Simulation summary

1. amorphous In-Zn oxide (In:Zn = 5:1), In atom (neighbours O at 2.06, 2.10, 2.12, 2.14 and 2.32 Å; nearest metal In at 3.16 Å; 2.47 Å from the defect) at an O vacancy (charge +2; the missing O was bonded to 3 In; nearest metals In at 2.3 Å, In at 2.5 Å, In at 2.8 Å, In at 3.2 Å and In at 3.2 Å): LAK on r²SCAN geometries (remark: such values missed their lab check, which had only other elements; a learned potential made the glass) ¹¹⁵In quadrupolar coupling constant C_Q 163 MHz, asymmetry η_Q of the quadrupole coupling tensor 0.70